Simulation summary

PBEsol ΔSCF on r2SCAN+rVV10 geometries predicts that a surface Mo atom (bonded to 10 Mo, and to 2 C of the adsorbate; level with the adsorbate-free surface's top heavy atom) beside the adsorbed product of the step Mo(CO)6 → Mo(CO)5* + CO* on bare Mo(110) (coverage 0.89 per nm²) (remark: its lab check passed, but had no case like this; the product may have lower forms) has a BE(Mo 3d5/2) relative to the Fermi edge with single-line experimental calibration of 227.57 eV and a Mo 3d5/2 relative binding energy (substrate line set to zero) of -0.33 eV.
r2SCAN ΔSCF gives a Mo atom (bonded to 1 O at 2.16 Å and 8 Mo at 2.56 to 3.14 Å; in the electrode's outer plane) in a stack of amorphous SiO2 between Mo(110) electrodes with 1.8 more O per nm² (remark: atoms' shifts narrowly missed their lab check; one small model of the interface; the stack has a lower, rebuilt form) a Mo 3d5/2 XPS peak position in binding energy (E_F = 0, calibrated to one measured peak) of 227.90 eV and a Mo 3d binding energy shift relative to the average peak position in the electrode interior of -0.17 eV.
PBEsol ΔSCF on r2SCAN+rVV10 geometries predicts that a Mo atom (bonded to O and 4 Cl, and to O of the surface) of intact adsorbed MoOCl4 on Ru(0001), with a quarter layer of O in hcp hollows (2×2) (coverage 0.99 per nm²) (remark: its lab check passed, but had no case like this; its calibration, in a metal, may not carry over; at best metastable, as a reacted form is lower; less sure for a transition metal in a compound) has a BE(Mo 3d5/2) relative to the Fermi edge with single-line experimental calibration of 229.49 eV.
HSE06 ΔSCF on r2SCAN+rVV10 geometries gives a Mo atom (in C10H24MoN3; bonded to 3 N, and to O of the surface) of the adsorbed product of the step O-H* + Mo(NtBu)2(NMe2)2 → O-Mo(NtBu)2(NMe2)* + HNMe2 on OH-terminated α-cristobalite SiO2(101) bearing 4.9 single Si–OH groups per square nanometer (coverage 0.61 per nm²) (remark: its lab check passed, but had no case like this; its calibration, in a metal, may not carry over; the product may have lower forms; less sure for a transition metal in a compound) a binding energy E_b of the molybdenum 3d5/2 level with respect to the vacuum level of the surface without adsorbates (calibrated to one measured line) of 236.74 eV.
RPBE ΔSCF on r2SCAN+rVV10 geometries gives a Mo atom (in MoO2; bonded to 2 O, and to 2 Ir of the surface) of the adsorbed product of the step MoO2Cl* → MoO2* + Cl* (earlier: MoO2Cl2 dissociates at its bond to Cl) on clean Ir(111) surface (coverage 0.98 per nm²) (remark: its lab check passed, but had no case like this; its calibration, in a metal, may not carry over; the product may have lower forms; less sure for a transition metal in a compound) a BE(Mo 3d5/2) relative to the Fermi edge with single-line experimental calibration of 228.85 eV.
r2SCAN ΔSCF on r2SCAN+rVV10 geometries gives a Mo atom (in ClMoO2; bonded to 2 O and Cl, and to N of the surface) of the adsorbed product of the step MoO2Cl2 → MoO2Cl* + Cl* on clean (10-10)-oriented AlN surface (coverage 1.08 per nm²) (remark: its lab check passed, but had no case like this; its calibration, in a metal, may not carry over; the product may have lower forms; less sure, as electrons probably drifted into a level that the hole pulls down; functionals disagree widely; less sure for a transition metal in a compound) a binding energy E_b of the molybdenum 3d5/2 level with respect to the vacuum level of the surface without adsorbates (calibrated to one measured line) of 236.58 eV.
PBEsol ΔSCF on r2SCAN+rVV10 geometries predicts that a Mo atom (in ClMoO2; bonded to 2 O and Cl, and to 2 W of the surface) of reacted MoO2Cl2 (split into ClMoO2 (on W) and Cl (on W)) on bare W(110) (coverage 0.88 per nm²) (remark: its lab check passed, but had no case like this; its calibration, in a metal, may not carry over; other products may be lower; less sure for a transition metal in a compound) has a BE(Mo 3d5/2) relative to the Fermi edge with single-line experimental calibration of 228.43 eV.
RPBE ΔSCF on r2SCAN+rVV10 geometries predicts that a Mo atom (in MoO2; bonded to 2 O, and to 3 Rh of the surface) of the adsorbed product of the step MoO2Cl* → MoO2* + Cl* (earlier: MoO2Cl2 dissociates at its bond to Cl) on clean Rh(111) surface (coverage 1.01 per nm²) (remark: its lab check passed, but had no case like this; its calibration, in a metal, may not carry over; the product may have lower forms; less sure for a transition metal in a compound) has a BE(Mo 3d5/2) relative to the Fermi edge with single-line experimental calibration of 228.78 eV.
r2SCAN ΔSCF on r2SCAN+rVV10 geometries predicts that a Mo atom (in ClMoO2; bonded to 2 O and Cl, and to O of the surface) of the adsorbed product of the step O-H* + MoO2Cl2 → O-MoO2Cl* + HCl on hydroxylated bixbyite In2O3(111) surface with 3.4 bridging OH groups per nm² (coverage 0.56 per nm²) (remark: its lab check passed, but had no case like this; its calibration, in a metal, may not carry over; the product may have lower forms; less sure, as electrons probably drifted into a level that the hole pulls down; functionals disagree widely; less sure for a transition metal in a compound) has a binding energy E_b of the molybdenum 3d5/2 level with respect to the vacuum level of the surface without adsorbates (calibrated to one measured line) of 236.96 eV.
LAK ΔSCF on r2SCAN geometries gives a Mo atom (bonded to 1 O at 2.00 Å and 10 Mo at 2.57 to 3.18 Å; in the electrode's outer plane) in a stack of sandwich of m-phase HfO2(010) between molybdenum (110) slabs (oxygen content raised by 5.6 atoms per nm²) (remark: atoms' shifts narrowly missed their lab check; one small model of the interface) a Mo 3d5/2 XPS peak position in binding energy (E_F = 0, calibrated to one measured peak) of 228.00 eV and a Mo 3d binding energy shift relative to the average peak position in the electrode interior of -0.19 eV.
r2SCAN ΔSCF on r2SCAN+rVV10 geometries predicts that a Mo atom (in C10H24MoN3; bonded to 3 N, and to Si of the surface) of the adsorbed product of the step Si-H* + Mo(NtBu)2(NMe2)2 → Si-Mo(NtBu)2(NMe2)* + HNMe2 on H/Si(100)-(2×1) (1 ML, one H per dimer atom) (coverage 0.85 per nm²) (remark: its lab check passed, but had no case like this; its calibration, in a metal, may not carry over; the product may have lower forms; less sure for a transition metal in a compound) has a binding energy E_b of the molybdenum 3d5/2 level with respect to the vacuum level of the surface without adsorbates (calibrated to one measured line) of 234.51 eV.
RPBE ΔSCF on r2SCAN+rVV10 geometries gives a Mo atom (in Cl3MoO; bonded to O and 3 Cl, and to Ni and Al of the surface) of reacted MoOCl4 (split into Cl3MoO (on Al and Ni) and Cl (on Al and Ni)) on bare NiAl(110) (coverage 1.08 per nm²) (remark: its lab check passed, but had no case like this; its calibration, in a metal, may not carry over; other products may be lower; less sure for a transition metal in a compound) a BE(Mo 3d5/2) relative to the Fermi edge with single-line experimental calibration of 228.82 eV.